Calculated properties

With BEEF-vdW, we obtain for the (010) facet of Sc6AsS5 in C2/m, #12 (5.5 Å thick film) a work function of 3.18 eV.
With HSE, we obtain for the (110) facet of ZnPt4Fe in P4/mmm, #123 (5.8 Å thick film) a work function of 5.09 eV.